| Crystal | Symmetry | lab value | Functional | Energy of formation [eV/atom] |
|---|---|---|---|---|
| CaNdNi2 | P3m1 | - | DFT-r2SCAN | -0.2 |
| LiGeBr3 | R-3 | - | r2SCAN+rVV10 | -1.0 |
| ZnBe3TeO7 | R3m | - | DFT-r2SCAN | -2.0 |
| ordered Ga0.5Al1.5O3 | Cm | - | DFT-r2SCAN | -3.0 |
| RhGeP | P2_1/c | - | DFT-r2SCAN | -0.5 |
| KTh3As4 | R-3m | - | DFT-r2SCAN | -1.4 |
| Ba2Ru | Fm-3m | - | r2SCAN+rVV10 | 0.4 |
| ScNi4As2 | P42/mnm | - | DFT-r2SCAN | -0.6 |
| antiperovskite Ba3SnO | Pm-3m | - | r2SCAN+rVV10 | -1.7 |
| BaAu2O4 | Cmmm | - | r2SCAN+rVV10 | -1.1 |
| titanium dioxide-B | - | TiO2 (phase not stated): formation enthalpy -944.7 kJ/mol (298 K) | r2SCAN+rVV10 | -3.4 |
| ThAu3N | P4/nmm | - | DFT-r2SCAN | -0.8 |